{"compound": "dried a-SiO₂ with strained, exposed Si atoms and 1.4 free OH groups per nm²", "system": "C atom (in C3H6O; bonded to 3 H and C; 0.3 Å above the adsorbate-free surface's top heavy atom) of reacted acetone (inserted into a surface Si-O bond), coverage 0.69 per nm²", "method": "HSE06 ΔSCF on r2SCAN+rVV10 geometries", "remark": "its lab check passed, but had no case like this; one small patch, and a learned potential made the glass; the surface is metastable, as it has a lower form; other products may be lower", "C 1s XPS binding energy referred to the vacuum level of the surface before adsorption and calibrated to a single measured peak [eV]": 290.19}